DFT results

| Crystal | Symmetry | Case | observed | Functional | Remark | Result |
|---|---|---|---|---|---|---|
| kappa-Fe₃AlC | Pm3̄m | biaxially strained by -2.25% in the (110) plane, cell otherwise fixed | - | SevenNet-l3i5 (machine-learned potential) | - | elastic strain energy 15.35 meV atom⁻¹; average in-plane stress (tensile positive) -11.38 GPa |
| LaCo₂Bi₂O₇ | Cmc2₁ | - | - | PBE+U | - | magnetic moment 0.42 μ_B/atom |
| InGaCdO₄ | R3m | +6.75% [11̄00]/[112̄0] shear strain | - | DFT (PBE) | - | mean nearest-neighbour distance 2.058 Å; d_min(O–first shell) 1.949 Å; d_max from O to its first coordination shell 2.321 Å |
| Co₃Sn₂ | R3̄m | - | - | SevenNet-0 (machine-learned potential) | - | volume per atom 15.5 Å³ per atom |
| NaGe₃P₃ | Pmc2₁ | - | - | SevenNet-l3i5 (machine-learned potential) | - | formation energy per atom -0.19 eV atom⁻¹ |
| MgSnN₂ | P3m1 | - | - | DFT (PBEsol) | - | polycrystalline shear modulus in the Voigt-Reuss-Hill approximation 56.89 GPa; Young's modulus E in the Hill approximation 147.8 GPa; elastic constant C11 215.7 GPa; elastic constant C12 95.43 GPa; elastic constant C13 71.45 GPa; elastic constant C33 200.5 GPa |
| Fe6Co | C2/m | +1.6% biaxial strain in the (001) plane | - | DFT (PBE) | - | a-axis length 16.59 Å; b-axis length 4.084 Å; unit cell dimension c 2.442 Å; theoretical density 7.954 g/cm3; mean nearest-neighbour distance 2.442 Å; d_min(Fe–first shell) 2.442 Å |
| InNaO | P-42m | - | - | MACE-MPA-0 (machine-learned potential) | without LO-TO splitting | highest optical phonon frequency at Γ 435 cm-1 |
| spinel MgGa₂O₄ | Fd3̄m | -2% (001) biaxial strain | - | DFT (PBEsol) | - | volume per atom 10.3 Å³ per atom |
| Ir₂RhAl₃ | P4/mmm | - | - | DFT (PBEsol) | doubtful | near-Fermi-level density of states (DOS, window half-width ≈ 0.2 eV) 0.242 states/eV per atom |
| Mg₃MnTe₄ | P4̄m2 | - | - | revPBE | - | magnetic moment 0.00 μ_B/atom |
| In₂Ga₂SeTe₃ | Fmm2 | +1.5% (100) biaxial strain | - | MACE-MPA-0 (machine-learned potential) | - | elastic strain energy 1.280 meV atom⁻¹; average in-plane stress (tensile positive) 0.430 GPa |
| LuVMo₂ | P2/m | lattice fixed to that of ScVMo₂ | - | WC | - | near-Fermi-level density of states (DOS, window half-width ≈ 0.2 eV) 0.973 states/eV per atom; average Fermi velocity 4.002 10⁵ m/s |
| In3GaS4 | - | sheet, -1% biaxial strain in its plane | - | PBE+D3 | - | electron effective mass 0.28 mₑ |
| CrWCN | P3m1 | - | - | SevenNet-l3i5 (machine-learned potential) | - | formation energy per atom -0.19 eV atom⁻¹ |
| Mo₄SSe₅Te₂ | Pm | - | - | hybrid DFT (HSE06) | - | computed bandgap 0.93 eV |
| InGaN2 | R-3m | - | - | DFT (PBE) | - | theoretical density 7.744 g/cm3; mean nearest-neighbour distance 2.217 Å; a-axis length 3.178 Å; unit cell dimension c 15.64 Å; mean distance between the gallium site and the 6 closest atoms 2.182 Å |
| Ti2CO2 | I-4m2 | - | - | DFT (PBEsol) | - | a-axis length 3.263 Å; unit cell dimension c 11.84 Å; theoretical density 3.679 g/cm3; mean nearest-neighbour distance 1.873 Å; d_min(C–first shell) 2.034 Å; d_max from C to its first coordination shell 2.034 Å |
| GdPrNi7P4 | Pmn21 | - | - | PBE+U | - | formation energy per atom -0.85 eV atom⁻¹ |
| NbS2 | P63/mmc | - | - | r²SCAN+rVV10 | - | near-Fermi-level density of states (DOS, window half-width ≈ 0.2 eV) 0.862 states/eV per atom |
| AlGa₃O₆ | Cm | under uniaxial strain of +2% in the [001] direction | - | PET-MAD-S 1.6 (machine-learned potential) | - | volume per atom 10.3 Å³ per atom |
| In₃Al₂GaSe₆ | - | 2D sheet, uniaxial strain of +2.25% parallel to the shortest primitive vector | - | HSE06@PBE | - | computed E_g (direct) 2.312 eV |
| TaRuCoPt | P4mm | - | - | DFT (PBEsol) | - | computed bandgap 0.00 eV |
| austenite (Fe) | - | - | Fe (fcc, Fm-3m): saturation moment per atom 2.5 μB (film, metastable fcc, epitaxial, high-spin, lattice constant 3.65 A) | DFT (PBEsol) | not the ground state | magnetic moment 0.00 μ_B/atom |